The band of the N-H stretch of hydrogen-bonded NH bonded to two Si (2 modes per cell) at the reacting site before the step O-H* + HfCl4 → O-HfCl3* + HCl on (0001) face of beta-Si3N4 carrying 6.0 OH sites and 6.0 NH sites per nm² (1.5 nm² cell) was studied in HSE06-D3(BJ), where its mean bond length ⟨r⟩ of the stretching bonds equals 1.018 Å.

The band of the N-C stretch of CH3 bonded to N (mixed with the rock of CH3 bonded to N; N-C stretch of CH2 bonded to C and N; the 2nd highest in wavenumber of 3 such; one mode per cell) at the reacting site after the step Hf(NEtMe)4 → Hf(NEtMe)3* + NEtMe* on clean (100) face of germanium with p(2×2)-ordered buckled dimers (1.3 nm² cell) was studied in DFT-PBEsol (remark: another conformer than in r2SCAN+rVV10; the product may have lower forms), where its mean bond length ⟨r⟩ of the stretching bonds equals 1.448 Å.